At the ωB97M-V//ωB97X-D3(BJ) level, the gas-phase dissociative ionization e⁻ + SnMeCl2 → SnCl2⁺ + CH3 + 2 e⁻ (remark: not checked against measurements) shows a thermochemical threshold energy at 0 K of 10.91 eV.
At the DFT (LDA) level, Hf0.5Zr0.5O2 with the monoclinic P21/c structure and 6.25% cationic substitution by Si (0 GPa, Hf15Zr15Si2O64 quasirandom supercell, single configuration) shows a mean static permittivity (at fixed strain) of 18.2, a lowest principal static permittivity (at fixed strain) of 15.9, a middle principal static permittivity (at fixed strain) of 18.5 and a highest principal static permittivity (at fixed strain) of 20.3.
According to hybrid DFT (HSE06), Ti on Hf's site next to interstitial O in HfO2 [Pca21] (in its lowest form at each charge) (remark: not checked against measurements) has a relaxation volume (charge -2, Fermi level at the valence band top) of 5.6 Å³, a relaxation volume (charge -2, Fermi level at the conduction band bottom) of 2.8 Å³, a slope of the formation energy with tensile biaxial strain in the (001) plane (charge -2, Fermi level at the valence band top) of 23 meV/% and a slope of the formation energy with tensile strain under uniaxial stress along [100] (charge -2, Fermi level at the valence band top) of 39 meV/%.
At the r2SCAN on r2SCAN+rVV10 geometries level, an Al atom (in C4H10Al; bonded to 2 C, and to Cl of the surface) of reacted AlEt3 (split into C4H10AlCl (with Cl from the slab, with no bond to the surface) and C2H5 (on Si)) on Si(100)-(2×1), with one Cl on each dimer atom (coverage 0.85 per nm²) (remark: other products may be lower) shows a Bader charge of Al (ground state) of 2.25 e, a Bader charge of Al (with the core hole, counting its charge) of 2.24 e and an adsorbate's gain of Bader electrons with the core hole (which overstates the charge transfer) of 0.37.
According to DFT (r2SCAN), Ag on Ta's site in amorphous Ta50Si20N30 (mean over sites) (remark: a learned potential made the glass) has a Bader charge of Ag of -0.10 e, a Bader volume of Ag of 16.9 Å³, a magnetic moment of Ag of 0.0 μB and a distance from Ag to its nearest atom of 2.35 Å.
At the r2SCAN ΔSCF level, an O atom (neighbours Ga at 1.82 Å (which has 4 O), In at 2.13 Å (3 O), In at 2.20 Å (6 O); 2.95 Å from the defect) at an O vacancy holding one H (charge -1; as H on metal; the missing O was bonded to 2 In and 1 Zn; nearest metals Zn at 1.7 Å, In at 1.7 Å, In at 2.3 Å, Zn at 3.2 Å and In at 3.3 Å) in low-density amorphous InGaZnO4 (5.53 g/cm³) (remark: not checked against measurements; a learned potential made the glass; metals trap two of the electrons, and in HSE06 such forms are almost never as stable as charge +1; without the cell's charged background, about 0.2 eV higher per unit of positive charge) shows a core-level O 1s binding-energy shift (relative to its element's mean in the defect-free film) of -0.36 eV.
At the PBE0-D3(BJ)//ωB97X-D3(BJ) level, gaseous SiMe2F (name: fluorodimethylsilicon) (remark: not checked against measurements) shows a vertical ionization energy of 8.00 eV, an adiabatic ionization energy of 6.80 eV, a vertical electron affinity of 0.42 eV and an anion vertical detachment energy of 1.58 eV.
At the rev-vdW-DF2 level, the reaction HCl* → Cl* + H* on Co/Si-terminated CoSi(100) precovered with 8.5 Cl per nm² (supercell area of 1.17 nm²) (remark: this method missed its lab check on clean surfaces' barriers; the surface itself rearranges) shows an activation barrier from the adsorbed reactant of 0.81 eV and an energy of the transition state relative to the gas-phase reactant of 0.59 eV.
According to HSE06-D3(BJ) on r2SCAN+rVV10 geometries, a vdW bilayer of InSe with zero twist angle and AbbA BccB stacking (under a normal load of 2 GPa, stacking sequence read from the bottom, uppercase = anion) (remark: not checked against measurements) has an electrostatic potential step (vacuum above minus below) of -2.2 mV.
At the DD-r2SCAN level, the point defect Re_Si in low quartz (SiO2) (charge-state-specific ground-state geometry) (remark: the supercell may bias an open shell's anisotropy; not checked against measurements) shows a slope of the formation energy with tensile biaxial strain in the (001) plane (charge 0) of -15 meV/%, a slope of the formation energy with tensile strain under uniaxial stress along [100] (charge 0, minimum over orientations) of -19 meV/% and a slope of the formation energy with tensile strain under uniaxial stress along [100] (charge 0, maximum over orientations) of 2 meV/%.
According to DFT-PBEsol, Ta at the (11-24)[1-100] symmetric tilt grain boundary in hcp Ru (one solute atom per 0.65 nm²) (remark: the same calculation in r2SCAN missed its lab check) has a segregation energy from a substitutional site in bulk Ru (negative if bound) (most stable site) of -0.52 eV.
At the rev-vdW-DF2 level, the band of the Si-O stretch of O bonded to two Al and Si (mixed with the skeletal bend at Si bonded to two C, N and O; one mode per cell) at the reacting site after the step O-H* + SiMe2(NMe2)2 → O-SiMe2(NMe2)* + HNMe2 on hydroxylated α-Al2O3(0001) surface with 15.3 bridging OH groups per nm² (1.4 nm² surface cell) (remark: the product may have lower forms) shows a mean length of the stretching bonds of 1.657 Å.